Relaxed structures from a DFT study of SiCl4 adsorbed on Si-terminated NiSi2(111) precovered with 3.5 CH3 per nm²

They can include metastable forms and reference structures, such as a clean host or a free molecule. Learned potentials proposed many of the starting structures, and made any amorphous part.

A slab (C4Cl4H12Ni36Si73), relaxed in rev-vdW-DF2 with the first 54 atoms held:
129
Lattice="11.5344 0 0 -5.7672 9.9891 0 0 0 30" pbc="T T F"
Si 0 2.22 6
Si 3.845 2.22 6
Si 7.69 2.22 6
Si -1.922 5.55 6
Si 1.922 5.55 6
Si 5.767 5.55 6
Si -3.845 8.879 6
Si 0 8.879 6
Si 3.845 8.879 6
Ni 1.922 1.11 6.785
Ni 5.767 1.11 6.785
Ni 9.612 1.11 6.785
Ni 0 4.44 6.785
Ni 3.845 4.44 6.785
Ni 7.69 4.44 6.785
Ni -1.922 7.769 6.785
Ni 1.922 7.769 6.785
Ni 5.767 7.769 6.785
Si 0 0 7.57
Si 3.845 0 7.57
Si 7.69 0 7.57
Si -1.922 3.33 7.57
Si 1.922 3.33 7.57
Si 5.767 3.33 7.57
Si -3.845 6.659 7.57
Si 0 6.659 7.57
Si 3.845 6.659 7.57
Si 1.922 1.11 9.139
Si 5.767 1.11 9.139
Si 9.612 1.11 9.139
Si 0 4.44 9.139
Si 3.845 4.44 9.139
Si 7.69 4.44 9.139
Si -1.922 7.769 9.139
Si 1.922 7.769 9.139
Si 5.767 7.769 9.139
Ni 0 0 9.924
Ni 3.845 0 9.924
Ni 7.69 0 9.924
Ni -1.922 3.33 9.924
Ni 1.922 3.33 9.924
Ni 5.767 3.33 9.924
Ni -3.845 6.659 9.924
Ni 0 6.659 9.924
Ni 3.845 6.659 9.924
Si 0 2.22 10.709
Si 3.845 2.22 10.709
Si 7.69 2.22 10.709
Si -1.922 5.55 10.709
Si 1.922 5.55 10.709
Si 5.767 5.55 10.709
Si -3.845 8.879 10.709
Si 0 8.879 10.709
Si 3.845 8.879 10.709
Si -1.892 3.31 12.274
Si 1.957 3.312 12.284
Si 5.8 3.315 12.293
Si -3.811 6.641 12.282
Si 0.035 6.64 12.279
Si 3.879 6.642 12.292
Si -5.735 9.971 12.273
Si -1.887 9.973 12.279
Si 1.954 9.971 12.285
Ni 0.032 2.199 13.038
Ni -1.883 5.527 13.04
Ni -3.807 8.866 13.04
Ni 0.029 8.855 13.047
Ni 3.884 8.868 13.049
Ni 3.877 2.196 13.054
Ni 7.73 2.2 13.05
Ni 1.951 5.529 13.054
Ni 5.808 5.537 13.063
Si 1.954 1.09 13.843
Si 5.804 1.089 13.83
Si 0.034 4.416 13.843
Si 3.886 4.422 13.83
Si 7.731 4.417 13.845
Si -1.889 7.747 13.826
Si 1.96 7.75 13.826
Si 5.806 7.758 13.844
Si 9.652 1.093 13.865
Si 0.056 2.188 15.427
Si 3.905 2.183 15.499
Si 7.748 2.187 15.466
Si -1.857 5.522 15.45
Si 1.974 5.523 15.496
Si 5.827 5.519 15.506
Si 0.054 8.844 15.487
Si 3.906 8.85 15.463
Si -3.774 8.854 15.45
Ni 1.964 1.084 16.121
Ni 5.835 1.075 16.089
Ni 0.051 4.392 16.12
Ni 3.896 4.408 16.089
Ni 7.761 4.411 16.122
Ni -1.869 7.732 16.089
Ni 1.987 7.749 16.085
Ni 5.841 7.75 16.119
Ni 9.676 1.082 16.166
Si -1.866 3.31 16.887
Si 1.993 3.31 16.916
Si 5.823 3.298 16.945
Si -3.768 6.64 16.907
Si 0.064 6.631 16.94
Si 3.905 6.633 16.942
Si 1.953 9.944 16.917
Si -5.702 9.955 16.889
Si -1.862 9.96 16.944
C 5.862 3.302 18.841
C 0.054 6.581 18.836
C 3.953 6.701 18.837
C -1.947 9.972 18.839
H 3.669 1.013 19.197
H 6.671 2.642 19.19
H 4.903 2.949 19.248
H 6.055 4.321 19.209
H 0.834 5.892 19.193
H -0.923 6.216 19.186
H 4.915 6.306 19.198
H 3.86 7.749 19.162
H -2.799 9.356 19.168
H 3.135 6.109 19.272
H 0.24 7.583 19.251
H -1.019 9.574 19.275
Cl 0.332 2.093 20.096
Cl 8.879 0.669 20.475
Cl 9.183 3.97 20.699
Si 10.092 2.188 21.09
Cl -1.115 2.023 23.094

A slab (C4Cl4H12Ni36Si73), relaxed in rev-vdW-DF2 with the first 54 atoms held:
129
Lattice="11.5344 0 0 -5.7672 9.9891 0 0 0 30" pbc="T T F"
Si 0 2.22 6
Si 3.845 2.22 6
Si 7.69 2.22 6
Si -1.922 5.55 6
Si 1.922 5.55 6
Si 5.767 5.55 6
Si -3.845 8.879 6
Si 0 8.879 6
Si 3.845 8.879 6
Ni 1.922 1.11 6.785
Ni 5.767 1.11 6.785
Ni 9.612 1.11 6.785
Ni 0 4.44 6.785
Ni 3.845 4.44 6.785
Ni 7.69 4.44 6.785
Ni -1.922 7.769 6.785
Ni 1.922 7.769 6.785
Ni 5.767 7.769 6.785
Si 0 0 7.57
Si 3.845 0 7.57
Si 7.69 0 7.57
Si -1.922 3.33 7.57
Si 1.922 3.33 7.57
Si 5.767 3.33 7.57
Si -3.845 6.659 7.57
Si 0 6.659 7.57
Si 3.845 6.659 7.57
Si 1.922 1.11 9.139
Si 5.767 1.11 9.139
Si 9.612 1.11 9.139
Si 0 4.44 9.139
Si 3.845 4.44 9.139
Si 7.69 4.44 9.139
Si -1.922 7.769 9.139
Si 1.922 7.769 9.139
Si 5.767 7.769 9.139
Ni 0 0 9.924
Ni 3.845 0 9.924
Ni 7.69 0 9.924
Ni -1.922 3.33 9.924
Ni 1.922 3.33 9.924
Ni 5.767 3.33 9.924
Ni -3.845 6.659 9.924
Ni 0 6.659 9.924
Ni 3.845 6.659 9.924
Si 0 2.22 10.709
Si 3.845 2.22 10.709
Si 7.69 2.22 10.709
Si -1.922 5.55 10.709
Si 1.922 5.55 10.709
Si 5.767 5.55 10.709
Si -3.845 8.879 10.709
Si 0 8.879 10.709
Si 3.845 8.879 10.709
Si -1.89 3.313 12.284
Si 1.954 3.309 12.272
Si 5.801 3.314 12.279
Si -3.815 6.643 12.286
Si 0.031 6.639 12.274
Si 3.877 6.643 12.293
Si -5.739 9.972 12.295
Si -1.893 9.969 12.272
Si 1.956 9.97 12.29
Ni 3.881 2.199 13.03
Ni -1.884 5.535 13.049
Ni 1.954 5.522 13.042
Ni 0.028 8.859 13.039
Ni 0.041 2.209 13.051
Ni 7.718 2.201 13.053
Ni 5.797 5.525 13.056
Ni -3.806 8.866 13.051
Ni 3.875 8.858 13.075
Si 1.964 1.095 13.84
Si 5.8 1.09 13.825
Si 9.652 1.1 13.826
Si 3.879 4.414 13.827
Si 7.73 4.423 13.843
Si 1.948 7.742 13.819
Si 5.81 7.75 13.834
Si 0.035 4.423 13.868
Si -1.887 7.75 13.863
Si 3.903 2.19 15.432
Si -1.855 5.522 15.443
Si 0.049 8.853 15.447
Si 0.064 2.19 15.467
Si 7.734 2.195 15.495
Si 1.982 5.513 15.452
Si 5.822 5.507 15.498
Si -3.786 8.85 15.467
Si 3.9 8.848 15.549
Ni 1.991 1.084 16.116
Ni 5.809 1.076 16.088
Ni 9.669 1.095 16.087
Ni 3.892 4.394 16.089
Ni 7.767 4.422 16.119
Ni 1.962 7.731 16.078
Ni 5.833 7.732 16.098
Ni 0.061 4.411 16.171
Ni -1.864 7.738 16.165
Si 3.914 0 16.896
Si -1.87 3.285 16.909
Si 2.008 3.299 16.904
Si 5.826 3.298 16.947
Si -3.802 6.636 16.909
Si 0.075 6.646 16.889
Si 3.895 6.619 16.934
Si -5.704 9.966 16.94
Si 1.971 9.96 16.932
C 0.137 0.061 18.832
C 5.9 3.337 18.841
C 3.822 6.579 18.83
C 1.948 9.943 18.829
H 0.142 1.119 19.14
H 2.867 6.13 19.143
H 7.81 0.975 19.224
H 6.794 2.801 19.19
H 5.973 4.376 19.195
H 4.649 5.972 19.225
H 2.78 9.342 19.221
H 1.001 9.502 19.177
H -4.701 9.572 19.18
H 5.001 2.865 19.267
H 3.9 7.589 19.254
H 5.047 9.546 19.3
Cl -1.536 5.426 20.076
Cl -1.745 8.734 20.458
Cl 7.079 6.848 20.81
Si -2.438 6.93 21.107
Cl -2.044 6.73 23.095

A slab (C4Cl4H12Ni36Si73), relaxed in rev-vdW-DF2 with the first 54 atoms held:
129
Lattice="11.5344 0 0 -5.7672 9.9891 0 0 0 30" pbc="T T F"
Si 0 2.22 6
Si 3.845 2.22 6
Si 7.69 2.22 6
Si -1.922 5.55 6
Si 1.922 5.55 6
Si 5.767 5.55 6
Si -3.845 8.879 6
Si 0 8.879 6
Si 3.845 8.879 6
Ni 1.922 1.11 6.785
Ni 5.767 1.11 6.785
Ni 9.612 1.11 6.785
Ni 0 4.44 6.785
Ni 3.845 4.44 6.785
Ni 7.69 4.44 6.785
Ni -1.922 7.769 6.785
Ni 1.922 7.769 6.785
Ni 5.767 7.769 6.785
Si 0 0 7.57
Si 3.845 0 7.57
Si 7.69 0 7.57
Si -1.922 3.33 7.57
Si 1.922 3.33 7.57
Si 5.767 3.33 7.57
Si -3.845 6.659 7.57
Si 0 6.659 7.57
Si 3.845 6.659 7.57
Si 1.922 1.11 9.139
Si 5.767 1.11 9.139
Si 9.612 1.11 9.139
Si 0 4.44 9.139
Si 3.845 4.44 9.139
Si 7.69 4.44 9.139
Si -1.922 7.769 9.139
Si 1.922 7.769 9.139
Si 5.767 7.769 9.139
Ni 0 0 9.924
Ni 3.845 0 9.924
Ni 7.69 0 9.924
Ni -1.922 3.33 9.924
Ni 1.922 3.33 9.924
Ni 5.767 3.33 9.924
Ni -3.845 6.659 9.924
Ni 0 6.659 9.924
Ni 3.845 6.659 9.924
Si 0 2.22 10.709
Si 3.845 2.22 10.709
Si 7.69 2.22 10.709
Si -1.922 5.55 10.709
Si 1.922 5.55 10.709
Si 5.767 5.55 10.709
Si -3.845 8.879 10.709
Si 0 8.879 10.709
Si 3.845 8.879 10.709
Si -1.893 3.312 12.283
Si 1.954 3.311 12.292
Si 5.794 3.315 12.281
Si -3.815 6.644 12.274
Si 0.03 6.642 12.274
Si 3.877 6.641 12.291
Si -5.739 9.971 12.292
Si -1.896 9.971 12.275
Si 1.952 9.972 12.283
Ni 3.881 2.196 13.048
Ni 7.713 2.206 13.049
Ni -1.892 5.538 13.041
Ni 5.807 5.532 13.048
Ni -3.805 8.855 13.044
Ni 0.022 8.86 13.042
Ni 0.033 2.203 13.058
Ni 1.95 5.533 13.051
Ni 3.874 8.857 13.059
Si 1.955 1.086 13.829
Si 5.8 1.089 13.846
Si 9.64 1.093 13.839
Si 0.026 4.423 13.839
Si 3.879 4.421 13.811
Si 7.725 4.422 13.844
Si 1.948 7.754 13.84
Si 5.803 7.753 13.837
Si -1.891 7.75 13.866
Si -1.872 5.525 15.427
Si 0.04 8.85 15.429
Si 0.058 2.18 15.499
Si 3.901 2.193 15.491
Si 7.723 2.199 15.46
Si 1.989 5.511 15.494
Si 5.822 5.517 15.49
Si -3.786 8.844 15.457
Si 3.904 8.844 15.503
Ni 1.986 1.068 16.088
Ni 5.815 1.063 16.128
Ni 9.643 1.087 16.114
Ni 0.043 4.413 16.117
Ni 3.907 4.408 16.057
Ni 7.758 4.421 16.124
Ni 1.96 7.745 16.117
Ni 5.835 7.737 16.099
Ni -1.866 7.733 16.173
Si -1.878 3.305 16.89
Si 1.987 3.296 16.943
Si 5.814 3.305 16.947
Si -3.816 6.638 16.913
Si 0.055 6.626 16.872
Si 3.902 6.623 16.948
Si -5.717 9.963 16.95
Si -1.893 9.974 16.913
Si 1.963 9.962 16.896
C -0.019 0.063 18.843
C 1.907 3.298 18.839
C 5.922 3.259 18.84
C 3.808 6.707 18.843
H 6.851 2.742 19.127
H -0.253 1.089 19.16
H 0.975 2.818 19.17
H 1.914 4.329 19.222
H 5.946 4.28 19.249
H 2.951 6.12 19.205
H 3.656 7.75 19.156
H 4.96 9.389 19.226
H 2.76 2.745 19.26
H 5.067 2.711 19.264
H 4.733 6.323 19.298
H -4.818 9.75 19.268
Cl -1.099 5.341 20.174
Cl -0.238 8.563 20.193
Cl -3.418 7.667 20.645
Si -1.474 7.163 21.005
Cl -1.163 7.073 23.015

A slab (C4Cl4H12Ni36Si73), relaxed in rev-vdW-DF2 with the first 54 atoms held:
129
Lattice="11.5344 0 0 -5.7672 9.9891 0 0 0 30" pbc="T T F"
Si 0 2.22 6
Si 3.845 2.22 6
Si 7.69 2.22 6
Si -1.922 5.55 6
Si 1.922 5.55 6
Si 5.767 5.55 6
Si -3.845 8.879 6
Si 0 8.879 6
Si 3.845 8.879 6
Ni 1.922 1.11 6.785
Ni 5.767 1.11 6.785
Ni 9.612 1.11 6.785
Ni 0 4.44 6.785
Ni 3.845 4.44 6.785
Ni 7.69 4.44 6.785
Ni -1.922 7.769 6.785
Ni 1.922 7.769 6.785
Ni 5.767 7.769 6.785
Si 0 0 7.57
Si 3.845 0 7.57
Si 7.69 0 7.57
Si -1.922 3.33 7.57
Si 1.922 3.33 7.57
Si 5.767 3.33 7.57
Si -3.845 6.659 7.57
Si 0 6.659 7.57
Si 3.845 6.659 7.57
Si 1.922 1.11 9.139
Si 5.767 1.11 9.139
Si 9.612 1.11 9.139
Si 0 4.44 9.139
Si 3.845 4.44 9.139
Si 7.69 4.44 9.139
Si -1.922 7.769 9.139
Si 1.922 7.769 9.139
Si 5.767 7.769 9.139
Ni 0 0 9.924
Ni 3.845 0 9.924
Ni 7.69 0 9.924
Ni -1.922 3.33 9.924
Ni 1.922 3.33 9.924
Ni 5.767 3.33 9.924
Ni -3.845 6.659 9.924
Ni 0 6.659 9.924
Ni 3.845 6.659 9.924
Si 0 2.22 10.709
Si 3.845 2.22 10.709
Si 7.69 2.22 10.709
Si -1.922 5.55 10.709
Si 1.922 5.55 10.709
Si 5.767 5.55 10.709
Si -3.845 8.879 10.709
Si 0 8.879 10.709
Si 3.845 8.879 10.709
Si -1.891 3.309 12.275
Si 1.955 3.313 12.293
Si 5.798 3.313 12.285
Si -3.812 6.638 12.272
Si 0.035 6.638 12.291
Si 3.876 6.642 12.295
Si -5.733 9.969 12.272
Si -1.887 9.971 12.279
Si 1.955 9.972 12.285
Ni 0.033 2.194 13.041
Ni 7.727 2.204 13.05
Ni -1.892 5.526 13.041
Ni -3.807 8.857 13.03
Ni 3.889 8.868 13.048
Ni 3.876 2.194 13.054
Ni 1.954 5.528 13.075
Ni 5.81 5.536 13.052
Ni 0.029 8.859 13.053
Si 1.957 1.084 13.825
Si 5.808 1.091 13.845
Si 0.029 4.413 13.828
Si 3.89 4.418 13.828
Si -1.889 7.747 13.824
Si 1.965 7.759 13.823
Si 5.811 7.754 13.841
Si 9.648 1.094 13.865
Si 7.728 4.418 13.867
Si 7.754 2.191 15.443
Si -3.782 8.848 15.433
Si 0.06 2.186 15.452
Si 3.901 2.175 15.497
Si -1.871 5.519 15.452
Si 1.982 5.515 15.549
Si 5.832 5.52 15.468
Si 0.049 8.847 15.494
Si 3.915 8.85 15.463
Ni 1.97 1.066 16.087
Ni 5.843 1.085 16.123
Ni 0.043 4.402 16.09
Ni 3.917 4.4 16.089
Ni -1.878 7.731 16.086
Ni 5.841 7.743 16.119
Ni 1.989 7.751 16.083
Ni 9.674 1.082 16.166
Ni 7.75 4.404 16.171
Si -1.845 3.312 16.893
Si 1.981 3.288 16.938
Si 5.81 3.302 16.912
Si 0.056 6.634 16.934
Si 3.914 6.631 16.936
Si -3.773 6.655 16.905
Si 1.981 9.941 16.902
Si -5.68 9.958 16.895
Si -1.866 9.955 16.948
C 1.976 3.26 18.836
C 0.045 6.694 18.832
C 3.985 6.669 18.83
C -1.838 9.978 18.844
H 3.955 1.026 19.209
H 1.155 2.618 19.19
H 2.933 2.868 19.21
H 1.835 4.27 19.244
H 4.91 6.173 19.163
H -0.951 6.403 19.2
H 0.277 7.712 19.177
H 3.995 7.716 19.17
H -2.737 9.477 19.237
H -0.942 9.461 19.216
H 0.794 6.009 19.251
H 3.122 6.157 19.279
Cl 7.422 1.84 20.105
Cl 10.462 0.52 20.474
Cl -1.5 3.808 20.709
Si 9.194 1.991 21.096
Cl 8.875 1.806 23.099
